* 4H-silicon carbide, vanadium on the Si site, 4H polytype, quasi-cubic Si site, q = -1, spin moment 2 μ_B: r2SCAN distance from V to C (the 3 nearest C) 2.02 Å, stretching force constant between V and C (the 3 nearest C) 10.0 eV/Å², distance from V to C (the 4th nearest C) 2.06 Å, stretching force constant between V and C (the 4th nearest C) 8.1 eV/Å²